Simulation summary

trigonal ZnCoSr₂O₂Se₂ in P3m1, uniaxial [11-20] strain of -1.5%, laterally clamped by r2SCAN (remark: not the ground state) => calculated bandgap 1.0 eV
NaIn2Br3 in Immm by HSE06 => calculated bandgap 2.2 eV
Cs2H2STe in Pm by GW (G₀W₀@r2SCAN) => calculated bandgap 5.0 eV
elpasolite AlLiK₂H₆, under an applied pressure of 3 GPa by HSE06 => calculated bandgap 3.8 eV
monoclinic yttrium scandium aluminum nitride YScAlN₃ in C2/m by RS-DDH => calculated bandgap 1.3 eV
tetragonal HfPtAg intermetallic in I4mm by HSE06 => calculated bandgap 0.0 eV
rhombohedral barium lanthanum oxide Ba₃La₄O₉ in R32 by r2SCAN0 => calculated bandgap 5.3 eV
Sr2CaSe3 in P-3m1, on the lattice of Sr2CaS3 by HSE06 => calculated bandgap 2.7 eV